Simulation summary

Co4W [I4/m, #87]
functional: DFT-r2SCAN
cell volume per atom: 11.6 Å³/atom

CrMo5 [C2/m, #12], -1% [010] uniaxial strain
functional: MACE-MPA-0 (machine-learned potential)
cell volume per atom: 15.0 Å³/atom